With r²SCAN, we obtain for the (101) facet of iron gallium germanide Fe₅GaGe₂ (I4/mmm) (remark: on the Fe3Ge side of (101), next to Fe) a r2SCAN E_act for surface dissociation of CH₄ (gas-phase initial state) of 1.027 eV, a r2SCAN energy of CH₄ fragments coadsorbed on neighboring sites of -0.29 eV and an ETS(CH₄ dissociation, r²SCAN) of 1.03 eV.